Within transition-state theory on rev-vdW-DF2//r2SCAN+rVV10, the reaction [C5H13O2Si]* + MoCl5 → Cl* + [C5H13O2Si]MoCl4* at a full inhibitor layer of trimethoxy(propyl)silane (bound by Si(nPr)(OMe)3 + H* → SiC5H13O2* + CH4O; 2.5 per nm²) on a-HfO2 (6.7 OH/nm²) (surface cell area 1.19 nm², p = 10 Pa) (remark: not checked against measurements; an unconfirmed saddle; one patch of a glass that a learned potential made; with estimated vibrations) is found to have a log10 of the rate constant of the reaction from the adsorbed state in s⁻¹ (400 °C) of 0.7.